First-principles data

double perovskite La<sub>2</sub>MgZrO<sub>6</sub> | r²SCAN | occupation n_5d per La atom 1.2 | occupied La 5d band center relative to the valence band maximum -2.05 eV | occupation n_4f per La atom 0.2 | occupied La 4f band center relative to the valence band maximum -1.16 eV | occupation n_4d per Zr atom 1.8 | occupied Zr 4d band center relative to the valence band maximum -2.48 eV
K3PaNb2O9 in P-3m1 | r²SCAN | occupation n_4d per Nb atom 2.5 | occupied Nb 4d band center relative to the valence band maximum -3.43 eV | occupation n_2p per O atom 4.8 | occupied O 2p band center relative to the valence band maximum -1.96 eV